| crystal | system | theory | remark | q_ads (Bader, net) [e] | VL shift upon adsorption [eV] |
|---|---|---|---|---|---|
| ZrCl4 adsorbed on amorphous Al2O3 with 7.2 OH per nm² | coverage 0.90 per nm², intact | r²SCAN+rVV10 | one small patch, and a learned potential made the glass; the surface is metastable, as it has a lower form; a bond of the surface opens | -0.19 | 1.40 |